Simulation summary

DFT-PBEsol gives a 2D sheet of NbSe2I2 an ionization potential of 5.13 eV.

DFT-HSE06 predicts that a 2D sheet of MnCa2I6 has an ionization potential of 7.10 eV.

rVV10 predicts that a sheet of Mo5S3Se7 (Cm) (1 layer) (remark: doubtful) has an ionization potential of 5.67 eV.

DFT-PBEsol predicts that the (010) face of AgBaSbSe3 (P21/m, No. 11) (t_film = 8.5 Å) has an ionization potential of 4.40 eV.

r²SCAN+D4 predicts that the (110) surface of Rb2HgO2 (I4/mmm) (5.8 Å film) has an ionization potential of 3.79 eV.

DFT (LDA) predicts that the (100) face of Tl2HSBr (P21/m, No. 11) (t_film = 18.0 Å) has an ionization potential of 5.05 eV.

optB86b-vdW predicts that the (101) surface of alpha-cristobalite GeO2 (P41212) (12.3 Å film) has an ionization potential of 8.53 eV.

DFT-r2SCAN predicts that a (010) surface slab of ordered Mg0.2Cd0.2Zn0.6Te (around 9 Å in thickness, indices relative to the ordered structure's axes) has an ionization potential of 5.59 eV.